orthorhombic dibarium silicate by r²SCAN → modulus of rigidity 37.7 GPa, tensile modulus 97.7 GPa, ν 0.30, mass density 5.44 g/cm^3, bulk modulus 79.2 GPa, universal elastic anisotropy (A_U) 0.45 [measured: density 5.48 g/cm³ (Eu2+-activated phosphor)]
LaScZn10 in Pmmm by r²SCAN → modulus of rigidity 48.5 GPa, tensile modulus 123 GPa, ν 0.27, mass density 6.93 g/cm^3, bulk modulus 87.8 GPa, universal elastic anisotropy (A_U) 0.40
lutetium carbodiimide in R-3c, No. 167 by r²SCAN → modulus of rigidity 26.6 GPa, tensile modulus 72.4 GPa, ν 0.36, mass density 4.67 g/cm^3, bulk modulus 69.9 GPa, universal elastic anisotropy (A_U) 2.8
Sr4Pt3Zn in Pmm2, No. 25 by r²SCAN → modulus of rigidity 21.7 GPa, tensile modulus 56.3 GPa, ν 0.29, mass density 7.55 g/cm^3, bulk modulus 45.5 GPa, universal elastic anisotropy (A_U) 0.13
C6H14N4 in C2/c, No. 15 by r2SCAN+rVV10 → modulus of rigidity 4.1 GPa, tensile modulus 11.1 GPa, ν 0.34, mass density 1.21 g/cm^3, bulk modulus 10.2 GPa, universal elastic anisotropy (A_U) 12
Ni3Te2 in P21/m by r²SCAN → modulus of rigidity 37.3 GPa, tensile modulus 96.5 GPa, ν 0.29, mass density 8.27 g/cm^3, bulk modulus 77.1 GPa, universal elastic anisotropy (A_U) 0.18
Ta6MoIr in I4/mmm, No. 139 by r²SCAN → modulus of rigidity 106 GPa, tensile modulus 277 GPa, ν 0.31, mass density 16.7 g/cm^3, bulk modulus 236 GPa, universal elastic anisotropy (A_U) 0.04
Ca2Ni5Cu5 in Pmmm, No. 47 by r²SCAN → modulus of rigidity 61.3 GPa, tensile modulus 158 GPa, ν 0.29, mass density 6.89 g/cm^3, bulk modulus 123 GPa, universal elastic anisotropy (A_U) 0.11
Y2O(CN2)2 in C2/c by r²SCAN → modulus of rigidity 57.0 GPa, tensile modulus 148 GPa, ν 0.30, mass density 4.27 g/cm^3, bulk modulus 120 GPa, universal elastic anisotropy (A_U) 0.16
YRh3P in I4mm, No. 107 by r²SCAN → modulus of rigidity 56.8 GPa, tensile modulus 154 GPa, ν 0.36, mass density 8.71 g/cm^3, bulk modulus 181 GPa, universal elastic anisotropy (A_U) 0.48
Ba4PtN in C2/m, No. 12 by r2SCAN+rVV10 → modulus of rigidity 5.6 GPa, tensile modulus 15.2 GPa, ν 0.36, mass density 5.28 g/cm^3, bulk modulus 17.2 GPa, universal elastic anisotropy (A_U) 15
Ba2Ni2In3 in C2/m, No. 12 by r²SCAN → modulus of rigidity 21.4 GPa, tensile modulus 56.2 GPa, ν 0.31, mass density 6.78 g/cm^3, bulk modulus 48.4 GPa, universal elastic anisotropy (A_U) 0.85
Ta6Cr5Al in Immm, No. 71 by r²SCAN → modulus of rigidity 75.7 GPa, tensile modulus 203 GPa, ν 0.34, mass density 12.7 g/cm^3, bulk modulus 207 GPa, universal elastic anisotropy (A_U) 0.19
Cu2VGe in P4/mmm, No. 123 by r²SCAN → modulus of rigidity 72.0 GPa, tensile modulus 183 GPa, ν 0.27, mass density 8.06 g/cm^3, bulk modulus 135 GPa, universal elastic anisotropy (A_U) 0.55
Y3TaPt12 in P4/mmm by r²SCAN → modulus of rigidity 87.5 GPa, tensile modulus 230 GPa, ν 0.31, mass density 17.2 g/cm^3, bulk modulus 204 GPa, universal elastic anisotropy (A_U) 0.28
Pd8Cu2Sn in C2/m, No. 12 by r²SCAN → modulus of rigidity 49.7 GPa, tensile modulus 136 GPa, ν 0.37, mass density 11.2 g/cm^3, bulk modulus 174 GPa, universal elastic anisotropy (A_U) 1.5
Ca2Ni3RhSn4 in P-4m2, No. 115 by r²SCAN → modulus of rigidity 29.1 GPa, tensile modulus 78.8 GPa, ν 0.36, mass density 6.93 g/cm^3, bulk modulus 89.8 GPa, universal elastic anisotropy (A_U) 0.38
CH5NTeZn in Pbca, No. 61 by r2SCAN+rVV10 → modulus of rigidity 8.2 GPa, tensile modulus 21.2 GPa, ν 0.29, mass density 3.40 g/cm^3, bulk modulus 14.4 GPa, universal elastic anisotropy (A_U) 3.2
Ba2Y2O5 in C2/m, No. 12 by r²SCAN → modulus of rigidity 44.1 GPa, tensile modulus 116 GPa, ν 0.32, mass density 5.66 g/cm^3, bulk modulus 106 GPa, universal elastic anisotropy (A_U) 0.88
C8H22CeCl3O3 in P-1, No. 2 by r2SCAN+rVV10 → modulus of rigidity 5.4 GPa, tensile modulus 14.1 GPa, ν 0.30, mass density 1.83 g/cm^3, bulk modulus 10.7 GPa, universal elastic anisotropy (A_U) 2.0
L12 HoGa3 by r²SCAN → modulus of rigidity 41.2 GPa, tensile modulus 105 GPa, ν 0.27, mass density 8.29 g/cm^3, bulk modulus 75.9 GPa, universal elastic anisotropy (A_U) 0.00 [measured: HoGa3 (δ, β-PuAl3 type, P63/mmc): density 8.26 g/cm³ (X-ray diffraction)]
Sr4ScV3O12 in I4/mmm, No. 139 by r2SCAN+U → modulus of rigidity 109 GPa, tensile modulus 272 GPa, ν 0.24, mass density 5.19 g/cm^3, bulk modulus 177 GPa, universal elastic anisotropy (A_U) 0.01
SrMg2In in Cmcm, No. 63 by r²SCAN → modulus of rigidity 18.3 GPa, tensile modulus 46.3 GPa, ν 0.26, mass density 3.51 g/cm^3, bulk modulus 32.7 GPa, universal elastic anisotropy (A_U) 1.1
Y5Fe2Bi in I4/mcm, No. 140 by r²SCAN → modulus of rigidity 31.7 GPa, tensile modulus 79.6 GPa, ν 0.26, mass density 5.99 g/cm^3, bulk modulus 53.4 GPa, universal elastic anisotropy (A_U) 0.42
Cu5Zn4 in I4/mmm by r²SCAN → modulus of rigidity 38.7 GPa, tensile modulus 106 GPa, ν 0.37, mass density 8.63 g/cm^3, bulk modulus 133 GPa, universal elastic anisotropy (A_U) 5.2
YAu4 in I4/m, No. 87 by r²SCAN → modulus of rigidity 27.5 GPa, tensile modulus 76.9 GPa, ν 0.40, mass density 15.2 g/cm^3, bulk modulus 124 GPa, universal elastic anisotropy (A_U) 1.6
Ni5Zn4 in I4/mmm, No. 139 by r²SCAN → modulus of rigidity 65.6 GPa, tensile modulus 173 GPa, ν 0.32, mass density 8.82 g/cm^3, bulk modulus 161 GPa, universal elastic anisotropy (A_U) 1.7
ScAl in P4/mmm, No. 123 by r²SCAN → modulus of rigidity 49.8 GPa, tensile modulus 124 GPa, ν 0.25, mass density 3.09 g/cm^3, bulk modulus 81.4 GPa, universal elastic anisotropy (A_U) 2.3
Nb8W2Mo in C2/m, No. 12 by r²SCAN → modulus of rigidity 41.4 GPa, tensile modulus 116 GPa, ν 0.40, mass density 10.5 g/cm^3, bulk modulus 203 GPa, universal elastic anisotropy (A_U) 2.5
NiGaF6 in R-3 by r2SCAN+U → modulus of rigidity 47.9 GPa, tensile modulus 107 GPa, ν 0.11, mass density 4.42 g/cm^3, bulk modulus 40.5 GPa, universal elastic anisotropy (A_U) 2.5
TiAu3Al2 in P63/mmc, No. 194 by r²SCAN → modulus of rigidity 35.3 GPa, tensile modulus 97.0 GPa, ν 0.37, mass density 11.5 g/cm^3, bulk modulus 120 GPa, universal elastic anisotropy (A_U) 0.30
KNaS2O7 in P-1, No. 2 by r²SCAN → modulus of rigidity 12.8 GPa, tensile modulus 33.1 GPa, ν 0.30, mass density 2.59 g/cm^3, bulk modulus 26.0 GPa, universal elastic anisotropy (A_U) 1.3